Computed values

[HSE] Cs3KAg2As2 (Pm, monoclinic): avg. distance from As to its 2 NNs = 2.549 Å
[r²SCAN] Hf4Ni2AsP (P-1): avg. distance from As to its 2 NNs = 2.378 Å
[r²SCAN] BaAs3 (C2/m, monoclinic): avg. distance from As to its 2 NNs = 2.461 Å
[r²SCAN] Sr4As3PF4 (Cm, monoclinic): avg. distance from As to its 2 NNs = 2.438 Å, avg. distance from P to its 2 NNs = 2.341 Å
[HSE] Ba4Cd2AsP3 (Cm): avg. distance from As to its 2 NNs = 2.763 Å, avg. distance from P to its 2 NNs = 2.687 Å
[r²SCAN] Rb6Tl3AsP2 (C2, monoclinic): avg. distance from As to its 2 NNs = 2.805 Å, avg. distance from P to its 2 NNs = 2.696 Å
[r²SCAN] K4AuCuAs2 (C2/m, monoclinic): avg. distance from As to its 2 NNs = 2.420 Å
[r²SCAN] K4AuCuAsP (Cm, monoclinic): avg. distance from As to its 2 NNs = 2.427 Å, avg. distance from P to its 2 NNs = 2.310 Å
[r²SCAN] Cu4P4As3N5 (P1, triclinic): avg. distance from As to its 2 NNs = 2.279 Å